[PBE barriers and bonds in kinetic Monte Carlo] Pd(100) surface at 480 K under an incident Pd flux of 0.1 ML/s: log10(island count per cm2) = 12.19, exposed seed area fraction after 1 ML of deposition = 6.58 %